Calculated properties

## CoIr8 [#139], dilute Ti impurity
r²SCAN results
heat of solution of Ti: -2.71 eV
heat of solution of Ti at saturation: 0.57 eV
change of volume by one atom of Ti: 0.4 Å³